DFT results

When Cr1 Fe1 O6 Sr3 [R-3c, No. 167] is calculated with PBE+U, the largest local magnetic moment (spin contribution) is 4.230 μ_B.

When Al1 Mn2 V1 [P42/mmc, No. 131] is calculated with PBE (remark: doubtful: the average over energy may be far from the value at the Fermi level itself, and can even change the other way), the spin polarisation of the electronic states near the Fermi level is -69.29 %.

We ran PBE on ordered Mg0.5Zn0.5SnO3 [Pmc21, No. 26] and found that its ρ is 6.145 g/cm^3, its average nearest-neighbor distance ⟨d_NN⟩ is 2.046 Å, its length of lattice vector a is 7.889 Å, its unit cell dimension b is 5.350 Å, its c is 5.418 Å and its mean bond length between the Sn site and its 6 nearest neighbours is 2.099 Å.

We ran LAK on Au5 Sb1 [R32, No. 155] (-1.6% biaxial strain in the (0001) plane) and found that its near-Fermi-level density of states (DOS, window half-width ≈ 0.2 eV) is 0.329 states/eV per atom.

We ran EAM (force field) on Fe1 Ni2 Pt1 [Pmmm, No. 47] (remark: without LO-TO splitting) and found that its highest-frequency Γ mode without LO–TO splitting is 295 cm-1.

When Y6ZnGaC2 [Fm-3m] is calculated with PBEsol, the volume per atom is 22.3 Å³ per atom.

When In2Ga2SeTe3 [Pmm2] (at 3 GPa) is calculated with vdW-DF2, the near-Fermi-level density of states (DOS, window half-width ≈ 0.2 eV) is 0.377 states/eV per atom.

We ran CHGNet 0.3.0 (machine-learned potential) on N2 Ta1 V1 [P3m1, No. 156] (at 1.5 GPa) and found that its volume per atom is 11.9 Å³ per atom.

We ran WC on Hf2WSiC4 [P3m1] (at 2 GPa) and found that its calculated energy gap is 0.00 eV.

When ordered Mg0.5Cd0.5S [R-3m, No. 166] is calculated with GW (G0W0 from PBE), the calculated energy gap is 2.43 eV.

We ran PBE on La2FeNiIn [Pbam] and found that its volume per atom is 23.5 Å³ per atom.

We ran MACE-MPA-0 (machine-learned potential) on MnFePd3Ni3 [P4mm] and found that its shear modulus (VRH average) is 74.55 GPa, its VRH-averaged elastic modulus E is 195.0 GPa, its C11 is 232.0 GPa, its C12 is 126.6 GPa, its C13 is 144.5 GPa and its C33 is 225.4 GPa.